## α-cristobalite SiO2(101) with 4.9 single silanols per nm², Nb atom (bonded to 5 Cl, and to O of the surface) of intact adsorbed NbCl5, coverage 0.61 per nm²
PBEsol ΔSCF on r2SCAN+rVV10 geometries results
remark: not checked against measurements; less sure for a transition metal in a compound
Nb 3d5/2 binding energy shift relative to Nb bonded to 5 Cl in gas-phase NbCl₅: -0.85 eV

## a-InGaZnO₄ (low density, 4.75 g/cc), In atom (bonded to 6 O; 2.82 Å from the defect) at interstitial H (charge -1; as a hydroxyl; nearest metals In at 2.7 Å, In at 2.8 Å, In at 2.8 Å, Ga at 2.8 Å and Ga at 2.9 Å)
DFT (r2SCAN) results
remark: such values missed their lab check, which had only other elements; a learned potential made the glass; it may ionize in a larger cell; metals trap two of the electrons, and in HSE06 such forms are almost never as stable as charge +1; includes a lasting rearrangement of the glass
indium-115 quadrupolar coupling C_Q: 192 MHz
asymmetry parameter of the nuclear quadrupole interaction: 0.68

## silicon (Fd-3m), ordered substitutional alloy with Mg occupying 1/16 of the Si sites, neutral Si15Mg cell of symmetry F-43m, in tension along [111], other stresses relaxed
DFT (PBEsol) results
remark: the structure may change to another form before the highest stress
true stress at 17.5% tensile strain: 14.3 GPa
true stress at 18.8% tensile strain: 13.7 GPa
true stress at 20% tensile strain: 14.5 GPa

## the reaction Cu(hfac)* + H* → Cu* + Hhfac* on Cu(111), Hhfac: hexafluoroacetylacetone (enol), hfac: hexafluoroacetylacetonate
rev-vdW-DF2 results
remark: this method puts whole depositions too far uphill
reaction energy at infinite separation of the adsorbed species: 0.73 eV

## hexagonal ruthenium (P6₃/mmc), Co diffusion via vacancies, on Ru's site, paired with a vacancy of Ru
DFT (r2SCAN) results
remark: not checked against measurements
3D migration barrier: 2.01 eV
highest saddle-point energy for solute jumps, relative to the most stable solute–vacancy pair: 1.40 eV
solute–vacancy binding energy (positive = attractive): 0.11 eV

## monoclinic (P21/c) Hf₀.₅Zr₀.₅O₂ with Al on 6.25% and Sc on 6.25% of cation sites and compensating vacancies on 3.12% of O sites, stress-free, one quasi-random Hf14Zr14Al2Sc2O62 cell
r2SCAN+rVV10 results
direction-averaged clamped-strain static permittivity: 18.2
smallest principal component of the clamped static dielectric tensor: 15.4
middle eigenvalue of the static dielectric tensor at fixed strain: 18.8
highest principal component of the static clamped-strain permittivity: 20.4

## amorphous Si3N4 with 4.3 NH2 and 4.3 NH per nm², surface Si atom (bonded to 5 N; 3.0 Å below the adsorbate-free surface's top heavy atom) beside reacted benzaldehyde (inserted into a surface Si-N bond), coverage 0.86 per nm²
r2SCAN ΔSCF on r2SCAN+rVV10 geometries results
remark: its lab check passed, but had no case like this; one small patch, and a learned potential made the glass; the surface is metastable, as it has a lower form; other products may be lower
Si 2p3/2 BE (vs. E_vac of the adsorbate-free surface, one-point calibration to experiment): 105.62 eV
Si 2p3/2 CLS relative to the substrate component: 0.39 eV
initial-state contribution to the substrate-referenced silicon 2p3/2 binding-energy shift: 0.48 eV
final-state relaxation term in BE(Si 2p3/2) − BE(substrate Si 2p3/2): -0.09 eV

## gaseous GeH3(OMe)⁻, doublet, anion of: methoxygermane
ωB97X-D3(BJ) results
remark: the ion is at best metastable
Ge partial atomic charge (Hirshfeld): -0.07 e
Hirshfeld charge of the least positive terminal H on the central Ge: -0.19 e
maximum Hirshfeld charge q of an individual terminal H on the central Ge atom: -0.13 e
Hirshfeld charge on the methoxy ligand: -0.47 e
Hirshfeld spin density on Ge: 0.59
min. Hirshfeld spin pop. per terminal H on central Ge: 0.01

## HCl/α-MoO₃(010) (clean surface), coverage 0.77 per nm², intact
r2SCAN+rVV10 results
E_def,surf: 0.02 eV
adsorbate contribution to the deformation energy: 0.00 eV
interaction energy of the deformed adsorbate and surface: -0.21 eV
adsorption energy contribution from nonlocal vdW correlation: -0.11 eV
zero-point energy change upon adsorption (ΔZPE): 0.03 eV
highest harmonic ν̃ of the adsorbate: 2913 cm^-1

## CH₃NH₂/Mo(110)
detailed balance with unit sticking on rev-vdW-DF2 results
remark: this method missed its lab check on binding energies
log10 of the rate constant for desorption in s⁻¹ at 200 °C: 3.5
log10 of the rate constant for desorption in s⁻¹ at 300 °C: 5.7
log10 of the rate constant for desorption in s⁻¹ at 400 °C: 7.2

## Al₂SiO₅/GaN(0001) interface, O atom (bonded to 2 Al at 1.67 to 1.68 Å with an angle of 150°; 3.3 Å into the amorphous Al2SiO5 from the interface at the Ga face (0001) of GaN) in a stack
hybrid DFT (HSE06) results
remark: one small model of the interface
oxygen partial atomic charge (IAO scheme, ground state): -0.93 e

## amorphous mixed oxide of indium, gallium and zinc in the atomic proportions 1:3:6, In atom (neighbours O at 2.02, 2.03, 2.08 and 2.12 Å; nearest metal Zn at 3.11 Å; 2.03 Å from the defect) at an O vacancy (charge +1; the missing O was bonded to 1 In, 1 Ga and 2 Zn; nearest metals Ga at 1.8 Å, In at 2.0 Å, Zn at 2.1 Å, Zn at 2.1 Å and Zn at 3.5 Å)
LAK on r2SCAN geometries results
remark: a learned potential made the glass; this form is never the stable one in HSE06
s-projected atomic spin population (PAW sphere): 0.007 electrons
atomic p spin population (PAW sphere): 0.007 electrons
net spin of d character in the atom's projector augmented-wave sphere: 0.007 electrons

## unsupported 2-cation-layer ZrO₂ (111) slab cleaved from the cubic Fm-3m phase, bare, held to its symmetry
r2SCAN+rVV10 results
remark: not checked against measurements; keeps its phase only while its symmetry is held
surface energy (mean of both faces): 1.2 J/m2
energy above the bulk monoclinic (P21/c) polymorph: 995.2 meV per cation
E − E_min (E_min: lowest energy found for this film): 3 meV per cation
vacuum-level difference ΔE_vac between the two sides (absolute value): 0.00 eV

## the gas-phase reaction MoOBr3 → MoBr3 + O
a collision-limit estimate on CCSD(T)//PBE0-D3(BJ) with Lindemann falloff results
remark: not checked against measurements
decadic logarithm of the maximum rate coefficient in s⁻¹ at 300 °C in 100 Pa of N₂: -37.2

## AlMe2Cl adsorbed on fluorinated wurtzite ZnO(10-10), with 11.9 F per nm², coverage 0.75 per nm², intact
HSE06-D3//r2SCAN+rVV10 results
remark: not checked against measurements; the surface is metastable, as it has a lower form; at best metastable, as a reacted form is lower in r2SCAN+rVV10; a bond of the surface opens
adsorption energy referenced to ½ [Me2AlCl]2: -1.25 eV

## beta-silicon carbide, K substituting for Si (K(Si)), in the growth that favours it most, with chemical potentials relative to the elements of 0 eV for K and -0.53 eV for Si
r2SCAN with HSE06 band edges results
remark: not converged with the cell's size; not checked against measurements
E_f(q = +1, EF = E_VBM): 7.70 eV
E_f(q = 0, EF = E_VBM): 9.20 eV
E_f(q = -1, EF = E_VBM): 11.24 eV
E_f(q = -2, EF = E_VBM): 13.84 eV
defect formation energy E^f for a mid-gap Fermi level: 8.81 eV